DFT results

r²SCAN gives F migration by the interstitial mechanism in TiB2 (P6/mmm) (at the highest saddle for diffusion in three dimensions, F next to 2 B) a shortest F-B interatomic distance of 1.44 angstrom, a distance from F to the nearest ideal B lattice site of 0.97 angstrom and a F hop length of 2.55 angstrom.